Simulation summary

RhCo8 (space group #139), (100)-oriented surface, d_slab = 3.7 Å
functional: HSE
remark: doubtful: it includes the strain energy of another functional's geometry
surface energy σ: 2.09 J/m2

Cs2NbSeCl5 (space group #107), (100)-oriented surface, d_slab = 10.9 Å
functional: LDA
remark: doubtful: it includes the strain energy of another functional's geometry
surface energy σ: 0.12 J/m2

MnPdTe4 (space group #12), (010)-oriented surface, d_slab = 4.0 Å
functional: MACE-MPA-0 (machine-learned potential)
surface energy σ: 0.33 J/m2

NiAg2Al5 (space group #160), (11-20)-oriented surface, d_slab = 7.1 Å
functional: HSE12
remark: doubtful: it includes the strain energy of another functional's geometry
surface energy σ: 1.06 J/m2

yttrium nickel borocarbide (space group #139), (100)-oriented surface, d_slab = 5.3 Å
functional: r²SCAN
surface energy σ: 2.37 J/m2

HfZn2Ga2 (space group #63), (110)-oriented surface, d_slab = 7.6 Å
functional: PET-OMat-S (machine-learned potential)
surface energy σ: 1.31 J/m2

Hf5CN4 (space group #12), (100)-oriented surface, d_slab = 9.2 Å
functional: r2SCAN+SOC
remark: doubtful: it includes the strain energy of another functional's geometry
surface energy σ: 2.58 J/m2

IrCoGa2 (space group #123), (110)-oriented surface, d_slab = 4.2 Å
functional: LDA
remark: doubtful: it includes the strain energy of another functional's geometry
surface energy σ: 2.22 J/m2

PtAg2 (space group #10), (100)-oriented surface, d_slab = 13.8 Å
functional: r2SCAN+SOC
remark: doubtful: it includes the strain energy of another functional's geometry
surface energy σ: 1.09 J/m2

Zr4NiBi2 (space group #140), (101)-oriented surface, d_slab = 4.6 Å
functional: GGA-PBEsol
surface energy σ: 1.41 J/m2

V4C3 (space group R-3m), (11-20) surface, 4.3 Å film
functional: N12
remark: doubtful: it includes the strain energy of another functional's geometry
surface energy σ: 3.39 J/m2

TiNb2Mo3 (space group #35), (010)-oriented surface, d_slab = 4.5 Å
functional: PET-MAD-S 1.6 (machine-learned potential)
surface energy σ: 2.48 J/m2

BaGd2PdO5 (space group #127), (101)-oriented surface, d_slab = 4.4 Å
functional: r²SCAN
surface energy σ: 1.24 J/m2

NpPd2Ge2 (space group #139), (100)-oriented surface, d_slab = 4.1 Å
functional: LDA
surface energy σ: 1.54 J/m2

Sr2N2Cl (space group #15), (010)-oriented surface, d_slab = 8.1 Å
functional: GGA-PBEsol
surface energy σ: 0.70 J/m2

pyrite-type SnN2, (001)-oriented surface, d_slab = 7.6 Å
functional: GGA-PBEsol
surface energy σ: 1.51 J/m2